* ZnGaON (#156), temperature: 300: r2SCAN r2SCAN-BTE phonon thermal conductivity at 300 K, maximised over all directions 74.57 W/mK, isotopically pure average lattice thermal conductivity at 300 K (r2SCAN, BTE) 75.80 W/mK, proportion of heat-carrying phonon scattering due to four-phonon interactions in an r2SCAN BTE calculation at 300 K 7.0 %, cutoff MFP giving half of the total lattice thermal conductivity at 300 K by the BTE with the r2SCAN meta-GGA 372.7 nm, lattice thermal conductivity along the a axis at 300 K from the Boltzmann transport equation with r2SCAN 74.57 W/mK, κph(300 K) parallel to b from the Peierls–Boltzmann equation at the r²SCAN level 74.57 W/mK
* RbLiHgTe2 (Pnma), (111) surface: r²SCAN+rVV10 surface formation energy 0.36 J/m2
* AlVO4 (C2/m): r²SCAN+U theoretical density 3.70 g cm⁻³, signed distance to the hull of all other phases (positive above) 10 meV atom⁻¹
* Na2N (#71): optB86b-vdW formation energy -0.04 eV atom⁻¹
* ZnAlON (#29): DD-r²SCANH with spin-orbit coupling computed bandgap energy 4.63 eV
* LiBrO3 (Pnma): r2SCAN total magnetic moment per atom 0.00 μB per atom
* Ta2V3Si(11-20) surface (#194): r2SCAN surface formation energy 2.66 J/m2
* Li4B3C5 (#194): r2SCAN formation energy -0.33 eV atom⁻¹
* BONH2 (#4): HSE06+D3 formation energy -1.19 eV atom⁻¹
* BaWO3F2 (#4): r2SCAN optical permittivity ε_opt 3.07, frequency of the softest optical mode at the Brillouin-zone center 65 1/cm, highest Γ-point phonon frequency including LO–TO splitting 973 1/cm
* Ac4IrCSeI (#6): r2SCAN cell volume per atom 32.8 Å^3/atom
* Mo4Ge3Si (#146), spin-orbit: if heavy: r2SCAN ω_log (r2SCAN, with any SOC correction) 13.8 meV, defect-free London length λL 76 nm, coherence length ξ of the defect-free superconductor from r2SCAN, with any correction for spin-orbit interaction 22 nm, relative spread of the superconducting gap over the Fermi surface (r2SCAN, with any SOC correction) 16 %, λ × mean-squared phonon energy from r2SCAN (SOC correction included, if any) 306 meV²
* PtScTe (#129): r²SCAN+rVV10 cell volume per atom 21.4 Å^3/atom
* AgAl3As2Te2 (P-4m2), temperature: 300: Boltzmann equation in r²SCAN+rVV10 average lattice thermal conductivity at 300 K from the Boltzmann transport equation with r2SCAN 2.78 W/mK, lattice thermal conductivity along the least conductive direction at 300 K (dispersion-corrected r2SCAN) 1.04 W/mK, κL,max/κL,min (r2SCAN+vdW, 300 K) 3.5, mean fractional phonon linewidth ⟨Γ/ω⟩ at T = 300 K from vdW-corrected r²SCAN 2.1 %, relative coherence contribution to the lattice thermal conductivity at 300 K (BTE, r2SCAN) 3.39 %
* VWMo (P3m1), (0001) surface: r2SCAN surface formation energy 3.50 J/m2
* Mo3SiC (Cmcm): r2SCAN cell volume per atom 13.0 Å^3/atom